At the PBE level, Sr (Im-3m) shows an electronic DOS in a window of about ±0.4 eV centered on the Fermi energy of 1.062 states/eV per atom and a ρ0λ averaged over transport directions of 35.65 10⁻¹⁶ Ω m².
According to PBEsol, HfCoGa (P-62m) has an electronic DOS in a window of about ±0.4 eV centered on the Fermi energy of 0.672 states/eV per atom.
At the LDA level, an Al(Zr)^× center (next to 12 Al, 1 Sr and 3 Zr) in SrCaZr2Al8 (Cm) (36 atoms per supercell) shows an electronic DOS in a window of about ±0.4 eV centered on the Fermi energy of 0.479 states/eV per atom.
According to PBEsol, a V(Ti)^× center in Ta3TiC4 (Cmmm) (32 atoms per supercell) has an electronic DOS in a window of about ±0.4 eV centered on the Fermi energy of 0.265 states/eV per atom.
At the PBEsol level, a V(N)^× center (site 2 of 2) in Zr5CN4 (C2/m) (30 atoms per supercell) shows an electronic DOS in a window of about ±0.4 eV centered on the Fermi energy of 0.306 states/eV per atom.
According to LDA, HfNbS4 (P-3m1) has an electronic DOS in a window of about ±0.4 eV centered on the Fermi energy of 0.349 states/eV per atom.
At the LDA level, CoP3 (Im-3) (remark: doubtful) shows an electronic DOS in a window of about ±0.4 eV centered on the Fermi energy of 0.052 states/eV per atom.
According to LDA, ZrTe2 (P-3m1) ((0001) biaxial strain, ε∥ = +1%) has an electronic DOS in a window of about ±0.4 eV centered on the Fermi energy of 0.336 states/eV per atom.
At the LDA level, Hf6CN5 (C2/m) shows an electronic DOS in a window of about ±0.4 eV centered on the Fermi energy of 0.264 states/eV per atom.
According to PBE, ThCr2Si2-type BaPd2As2 (I4/mmm) (remark: doubtful: the average over energy may be far from the value at the Fermi level itself, and can even change the other way) has an electronic DOS in a window of about ±0.4 eV centered on the Fermi energy of 0.520 states/eV per atom.
At the SCAN level, PbSi3C2Ge2 (Cmm2) shows an electronic DOS in a window of about ±0.4 eV centered on the Fermi energy of 0.272 states/eV per atom.
At the PBEsol level, a V(Ge)^× center (next to 3 Si and 1 Sn) in SnGeSi (P3m1) (24 atoms per supercell) shows an electronic DOS in a window of about ±0.4 eV centered on the Fermi energy of 0.292 states/eV per atom.
At the r²SCAN level, C40 VSi2 (P6222) shows an electronic DOS in a window of about ±0.4 eV centered on the Fermi energy of 0.439 states/eV per atom.
At the PBEsol level, a neutral Hf vacancy (next to 3 C and 3 N) in Hf3CN2 (P-3m1) (under +0.8% of biaxial strain in the (0001) plane ({111} on the underlying cubic axes), 24-atom cell) shows an electronic DOS in a window of about ±0.4 eV centered on the Fermi energy of 0.165 states/eV per atom.
According to r²SCAN, Na5Cd2As3 (I4/mmm) has an electronic DOS in a window of about ±0.4 eV centered on the Fermi energy of 0.041 states/eV per atom.
According to PBE, a Ga(Pt) center (site 2 of 4) in Pt4Ni4Ge3Si5 (Pm) (25% Ga substitution) has an electronic DOS in a window of about ±0.4 eV centered on the Fermi energy of 0.344 states/eV per atom.
At the PBE level, a neutral Si interstitial in HfTi3Si4 (Pm) (32-atom cell) shows an electronic DOS in a window of about ±0.4 eV centered on the Fermi energy of 0.429 states/eV per atom.
At the LAK level, a Vac(V)^× center in bcc V (32 atoms per supercell) shows an electronic DOS in a window of about ±0.4 eV centered on the Fermi energy of 1.426 states/eV per atom.
At the PBEsol level, BaSrNb2O6 (I4/mmm) shows an electronic DOS in a window of about ±0.4 eV centered on the Fermi energy of 0.239 states/eV per atom.
At the PBEsol level, a V(K)^× center in KSb2 (Fd-3m) (24 atoms per supercell) (remark: doubtful: the k-mesh, or the interpolation on it, may be too coarse) shows an electronic DOS in a window of about ±0.4 eV centered on the Fermi energy of 0.279 states/eV per atom.
At the PBE level, a W(Mo) center in ScTaMo4 (F-43m) (6.25% W substitution) shows an electronic DOS in a window of about ±0.4 eV centered on the Fermi energy of 0.570 states/eV per atom.
According to r²SCAN, a V(Ag)^× center (site 1 of 2) in Ag (C2/m) (27 atoms per supercell) has an electronic DOS in a window of about ±0.4 eV centered on the Fermi energy of 0.249 states/eV per atom.
According to r²SCAN, LaTe (I4/mmm) has an electronic DOS in a window of about ±0.4 eV centered on the Fermi energy of 0.663 states/eV per atom.
At the LDA level, Ni2SbTe2 (P63/mmc) shows an electronic DOS in a window of about ±0.4 eV centered on the Fermi energy of 0.556 states/eV per atom.